At the r2SCAN+rVV10 level, monoclinic Mn<sub>3</sub>FeB<sub>4</sub> [Pm, no. 6] shows a volume per atom of 8 Å^3/atom.
At the hybrid DFT (HSE06) level, a (100) thin film of barium copper sulfur fluoride (about 8 Å thick, with Cl for the outermost F) shows a computed VBM–CBM gap of 2.7 eV.